Computed values

According to rev-vdW-DF2, an ordered monolayer of the phosphonic acid C6H2F5O3P (R-PO(OH)2 → RPO3H* + ½ H2, R = pentafluorophenyl) on adsorbate-free W(110) surface (surface density 3.54 molecules per nm², 2 in each cell) has an avg. no. of bonds to substrate of 3 per molecule and an average adsorbate–substrate bond length d(O–W) of 2.27 Å.